First-principles data

Q: What does GGA-PBEsol give for CaPdPtGa2 [I-4m2] (on the lattice of CaPdCuGa2)?
A: The DOS near E$_F$ (about ±0.2 eV) is 0.508 states/eV per atom, the unscreened plasma energy averaged over polarisation directions is 4.997 eV, the free-carrier plasma energy in the ab plane is 4.973 eV, the Drude plasma frequency for light polarized along c is 5.043 eV, the orientationally averaged ρλ figure of merit is 12.34 10⁻¹⁶ Ω m² and the (ρλ)_ab is 11.32 10⁻¹⁶ Ω m².

Q: What does r²SCAN give for In1 N1 Ti3 [Cmmm]?
A: The lattice constant a is 8.448 Å, the unit-cell parameter b is 11.71 Å, the c-axis lattice parameter is 3.086 Å, the ρ$_{calc}$ is 5.924 g/cm³ and the nearest-neighbor distance averaged over all atoms is 2.233 Å.
In experiments on In1 N1 Ti3 (cubic, Pm-3m), the density is 6.15 g/cm³ (X-ray density).

Q: What does MACE-MPA-0 (machine-learned potential) give for Sc6CuAuIn4 [I4/mmm]?
A: The volume per atom is 21.3 Å³ per atom.

Q: What does GFN1-xTB (tight binding) give for Al2 As5 Ga2 In1 [I$\bar{4}$m2] (+3% strain along [110], no Poisson relaxation)?
A: The elastic strain energy is 5.624 meV per atom and the uniaxial stress (+ tensile, − compressive) is 2.532 GPa.

Q: What does rVV10 give for B1 CdO?
A: The DOS near E$_F$ (about ±0.4 eV) is 0.337 states/eV per atom and the frequency of the highest optical mode at Γ in the computed cell is 421.2 cm^-1.

Task: estimate the HISS result for AgCuF6 [R-3].
Answer: calculated energy band gap 3.48 eV

Q: What does GGA-PBEsol give for Ba1 O6 Rh2 [P$\bar{3}$1m]?
A: The volume per atom is 14.4 Å³ per atom.

Q: What does r²SCAN give for Mg1 Te1 [P4$_2$/mnm] (under 1 GPa pressure)?
A: The calculated energy band gap is 3.19 eV.
In experiments on Mg1 Te1 (phase not stated) at ambient pressure, the band gap is 3.5 eV (approximate).

Task: estimate the rev-vdW-DF2 result for As1 B1 Ga1 N1 [P$\bar{6}$m2] (remark: doubtful: the gap is so narrow that the bands may be inverted).
Answer: hole conductivity effective mass (directional harmonic mean) 0.199 m_0

Task: estimate the GGA-PBEsol result for K2NaPO4 [I-4].
Answer: E$_{form}$ -2.24 eV atom⁻¹

Task: estimate the GGA-PBEsol result for Cr1 Cu1 O2 [Cmcm] (under 3 GPa pressure).
Answer: d$_{max}$ from O to its first coordination shell 1.961 Å and volume change -2.086 %

Task: estimate the r²SCAN result for Co3 Ni2 Pd1 Pt6 [P$\bar{1}$].
Answer: volume per atom 13.8 Å³ per atom